DFT results

| compound | space group | functional | result |
|---|---|---|---|
| HfCo7 | P4/mmm | r2SCAN meta-GGA | plasma frequency 3.71 eV; rms Fermi velocity 3.29 ×10⁵ m/s; resistivity times mean free path 14.3 ×10⁻¹⁶ Ω m²; lowest plasma frequency 3.27 eV; highest plasma frequency 4.45 eV; resistivity times mean free path along best axis 8.91 ×10⁻¹⁶ Ω m² |
| skutterudite LaCo4Sb12 | - | r2SCAN meta-GGA | plasma frequency 1.84 eV; rms Fermi velocity 2.84 ×10⁵ m/s; resistivity times mean free path 45.8 ×10⁻¹⁶ Ω m²; spin polarisation of current 100 % |
| Zr2FeIr | Fm-3m | r2SCAN meta-GGA | plasma frequency 4.06 eV; rms Fermi velocity 5.01 ×10⁵ m/s; resistivity times mean free path 15.6 ×10⁻¹⁶ Ω m²; spin polarisation of current 66 % |
| LaCo2Si4 | Pnma | r2SCAN meta-GGA | plasma frequency 2.47 eV; rms Fermi velocity 3.40 ×10⁵ m/s; resistivity times mean free path 29.7 ×10⁻¹⁶ Ω m²; lowest plasma frequency 1.32 eV; highest plasma frequency 3.35 eV; resistivity times mean free path along best axis 16.8 ×10⁻¹⁶ Ω m² |
| Ti12Sn3Bi | Pmmm | r2SCAN meta-GGA | plasma frequency 2.50 eV; rms Fermi velocity 2.36 ×10⁵ m/s; resistivity times mean free path 21.1 ×10⁻¹⁶ Ω m²; lowest plasma frequency 2.42 eV; highest plasma frequency 2.56 eV; resistivity times mean free path along best axis 19.6 ×10⁻¹⁶ Ω m² |
| La2ZnSb4 | P-4m2 | r2SCAN+rVV10 | plasma frequency 4.43 eV; rms Fermi velocity 7.67 ×10⁵ m/s; resistivity times mean free path 23.0 ×10⁻¹⁶ Ω m²; lowest plasma frequency 1.76 eV; highest plasma frequency 5.28 eV; resistivity times mean free path along best axis 17.4 ×10⁻¹⁶ Ω m² |
| Cu3Au2Zn2 | C2/m | r2SCAN meta-GGA | plasma frequency 7.39 eV; rms Fermi velocity 10.5 ×10⁵ m/s; resistivity times mean free path 9.91 ×10⁻¹⁶ Ω m²; lowest plasma frequency 7.06 eV; highest plasma frequency 7.71 eV; resistivity times mean free path along best axis 9.54 ×10⁻¹⁶ Ω m² |
| Ag5MgS4 | Immm | r2SCAN meta-GGA | plasma frequency 2.66 eV; rms Fermi velocity 3.71 ×10⁵ m/s; resistivity times mean free path 28.0 ×10⁻¹⁶ Ω m²; lowest plasma frequency 2.08 eV; highest plasma frequency 3.33 eV; resistivity times mean free path along best axis 19.3 ×10⁻¹⁶ Ω m² |
| Ba5Zn5In | P-6m2 | r2SCAN meta-GGA | plasma frequency 2.41 eV; rms Fermi velocity 3.23 ×10⁵ m/s; resistivity times mean free path 29.8 ×10⁻¹⁶ Ω m²; lowest plasma frequency 1.47 eV; highest plasma frequency 2.77 eV; resistivity times mean free path along best axis 23.3 ×10⁻¹⁶ Ω m² |
| Si2Te3 | P-31m | r2SCAN+rVV10 | plasma frequency 2.54 eV; rms Fermi velocity 3.95 ×10⁵ m/s; resistivity times mean free path 36.9 ×10⁻¹⁶ Ω m²; lowest plasma frequency 1.86 eV; highest plasma frequency 2.82 eV; resistivity times mean free path along best axis 32.6 ×10⁻¹⁶ Ω m² |
| CaMgIn5 | P4/mmm | r2SCAN meta-GGA | plasma frequency 6.07 eV; rms Fermi velocity 9.91 ×10⁵ m/s; resistivity times mean free path 14.0 ×10⁻¹⁶ Ω m²; lowest plasma frequency 5.65 eV; highest plasma frequency 6.27 eV; resistivity times mean free path along best axis 13.4 ×10⁻¹⁶ Ω m² |
| Ti3NbIn2 | Cmmm | r2SCAN meta-GGA | plasma frequency 1.95 eV; rms Fermi velocity 2.24 ×10⁵ m/s; resistivity times mean free path 30.5 ×10⁻¹⁶ Ω m²; lowest plasma frequency 1.73 eV; highest plasma frequency 2.20 eV; resistivity times mean free path along best axis 25.9 ×10⁻¹⁶ Ω m² |
| Ca4Pd3Si | Pmm2 | r2SCAN meta-GGA | plasma frequency 3.32 eV; rms Fermi velocity 4.71 ×10⁵ m/s; resistivity times mean free path 23.3 ×10⁻¹⁶ Ω m²; lowest plasma frequency 1.51 eV; highest plasma frequency 4.22 eV; resistivity times mean free path along best axis 16.0 ×10⁻¹⁶ Ω m² |
| Ta2NbW | P4/mmm | r2SCAN meta-GGA | plasma frequency 7.87 eV; rms Fermi velocity 6.25 ×10⁵ m/s; resistivity times mean free path 5.28 ×10⁻¹⁶ Ω m²; lowest plasma frequency 7.56 eV; highest plasma frequency 8.03 eV; resistivity times mean free path along best axis 5.01 ×10⁻¹⁶ Ω m² |
| La3Rh2 | P-3m1 | r2SCAN meta-GGA | plasma frequency 3.61 eV; rms Fermi velocity 4.38 ×10⁵ m/s; resistivity times mean free path 17.2 ×10⁻¹⁶ Ω m²; lowest plasma frequency 3.24 eV; highest plasma frequency 3.78 eV; resistivity times mean free path along best axis 15.5 ×10⁻¹⁶ Ω m² |
| RhZnGa | Pmmm | r2SCAN meta-GGA | plasma frequency 6.83 eV; rms Fermi velocity 10.4 ×10⁵ m/s; resistivity times mean free path 11.2 ×10⁻¹⁶ Ω m²; lowest plasma frequency 5.69 eV; highest plasma frequency 7.72 eV; resistivity times mean free path along best axis 9.61 ×10⁻¹⁶ Ω m² |
| Y2IrPt3Al4 | P-4m2 | r2SCAN meta-GGA | plasma frequency 4.30 eV; rms Fermi velocity 4.31 ×10⁵ m/s; resistivity times mean free path 13.8 ×10⁻¹⁶ Ω m²; lowest plasma frequency 3.54 eV; highest plasma frequency 4.63 eV; resistivity times mean free path along best axis 11.8 ×10⁻¹⁶ Ω m² |
| ScHf2Ir3 | P4/mmm | r2SCAN meta-GGA | plasma frequency 4.96 eV; rms Fermi velocity 5.59 ×10⁵ m/s; resistivity times mean free path 12.6 ×10⁻¹⁶ Ω m²; lowest plasma frequency 3.54 eV; highest plasma frequency 6.97 eV; resistivity times mean free path along best axis 7.09 ×10⁻¹⁶ Ω m² |
| Ca2IrCu2 | C2/c | r2SCAN meta-GGA | plasma frequency 3.23 eV; rms Fermi velocity 4.40 ×10⁵ m/s; resistivity times mean free path 22.2 ×10⁻¹⁶ Ω m²; lowest plasma frequency 2.86 eV; highest plasma frequency 3.81 eV; resistivity times mean free path along best axis 16.6 ×10⁻¹⁶ Ω m² |
| Mg2Au3Ga2 | C2/m | r2SCAN meta-GGA | plasma frequency 5.61 eV; rms Fermi velocity 9.76 ×10⁵ m/s; resistivity times mean free path 16.1 ×10⁻¹⁶ Ω m²; lowest plasma frequency 3.50 eV; highest plasma frequency 6.89 eV; resistivity times mean free path along best axis 11.2 ×10⁻¹⁶ Ω m² |
| Co2Ir | P6/mmm | r2SCAN meta-GGA | plasma frequency 5.36 eV; rms Fermi velocity 4.83 ×10⁵ m/s; resistivity times mean free path 9.28 ×10⁻¹⁶ Ω m²; lowest plasma frequency 4.58 eV; highest plasma frequency 6.65 eV; resistivity times mean free path along best axis 6.86 ×10⁻¹⁶ Ω m² |
| VNi6Al | P4/mmm | r2SCAN meta-GGA | plasma frequency 1.98 eV; rms Fermi velocity 3.72 ×10⁵ m/s; resistivity times mean free path 50.8 ×10⁻¹⁶ Ω m²; lowest plasma frequency 1.97 eV; highest plasma frequency 2.01 eV; resistivity times mean free path along best axis 48.5 ×10⁻¹⁶ Ω m² |
| YMnAl5 | P4/mmm | r2SCAN meta-GGA | plasma frequency 3.54 eV; rms Fermi velocity 4.55 ×10⁵ m/s; resistivity times mean free path 19.1 ×10⁻¹⁶ Ω m²; lowest plasma frequency 3.38 eV; highest plasma frequency 3.83 eV; resistivity times mean free path along best axis 16.0 ×10⁻¹⁶ Ω m² |
| CaBi3 | P-1 | r2SCAN+rVV10 | plasma frequency 3.38 eV; rms Fermi velocity 6.98 ×10⁵ m/s; resistivity times mean free path 33.1 ×10⁻¹⁶ Ω m²; lowest plasma frequency 1.99 eV; highest plasma frequency 4.04 eV; resistivity times mean free path along best axis 25.1 ×10⁻¹⁶ Ω m² |
| YMg11Pt | C2/m | r2SCAN meta-GGA | plasma frequency 4.56 eV; rms Fermi velocity 6.06 ×10⁵ m/s; resistivity times mean free path 15.7 ×10⁻¹⁶ Ω m²; lowest plasma frequency 4.46 eV; highest plasma frequency 4.75 eV; resistivity times mean free path along best axis 15.1 ×10⁻¹⁶ Ω m² |
| NiPt7Cu4 | P-3m1 | r2SCAN meta-GGA | plasma frequency 6.63 eV; rms Fermi velocity 6.36 ×10⁵ m/s; resistivity times mean free path 7.97 ×10⁻¹⁶ Ω m²; lowest plasma frequency 3.79 eV; highest plasma frequency 7.67 eV; resistivity times mean free path along best axis 6.03 ×10⁻¹⁶ Ω m² |
| V11Ru | Immm | r2SCAN meta-GGA | plasma frequency 5.88 eV; rms Fermi velocity 3.72 ×10⁵ m/s; resistivity times mean free path 5.73 ×10⁻¹⁶ Ω m²; lowest plasma frequency 5.03 eV; highest plasma frequency 6.67 eV; resistivity times mean free path along best axis 4.57 ×10⁻¹⁶ Ω m² |
| CaY2InN | P4/mmm | r2SCAN meta-GGA | plasma frequency 0.98 eV; rms Fermi velocity 3.64 ×10⁵ m/s; resistivity times mean free path 205 ×10⁻¹⁶ Ω m²; lowest plasma frequency 0.87 eV; highest plasma frequency 1.16 eV; resistivity times mean free path along best axis 159 ×10⁻¹⁶ Ω m² |
| Rh5Zn4Sn | P4/mmm | r2SCAN meta-GGA | plasma frequency 5.17 eV; rms Fermi velocity 7.01 ×10⁵ m/s; resistivity times mean free path 13.3 ×10⁻¹⁶ Ω m²; lowest plasma frequency 3.94 eV; highest plasma frequency 5.69 eV; resistivity times mean free path along best axis 10.8 ×10⁻¹⁶ Ω m² |
| Ca2Pd3AuSb4 | P-4m2 | r2SCAN meta-GGA | plasma frequency 3.99 eV; rms Fermi velocity 6.70 ×10⁵ m/s; resistivity times mean free path 21.7 ×10⁻¹⁶ Ω m²; lowest plasma frequency 3.46 eV; highest plasma frequency 4.23 eV; resistivity times mean free path along best axis 19.0 ×10⁻¹⁶ Ω m² |
| Ba6RhAg2Au | P21/c | r2SCAN meta-GGA | plasma frequency 1.53 eV; rms Fermi velocity 2.40 ×10⁵ m/s; resistivity times mean free path 54.3 ×10⁻¹⁶ Ω m²; lowest plasma frequency 1.39 eV; highest plasma frequency 1.70 eV; resistivity times mean free path along best axis 44.7 ×10⁻¹⁶ Ω m² |
| Mg2RhGe2 | C2/m | r2SCAN meta-GGA | plasma frequency 4.60 eV; rms Fermi velocity 7.39 ×10⁵ m/s; resistivity times mean free path 18.1 ×10⁻¹⁶ Ω m²; lowest plasma frequency 3.41 eV; highest plasma frequency 5.79 eV; resistivity times mean free path along best axis 11.9 ×10⁻¹⁶ Ω m² |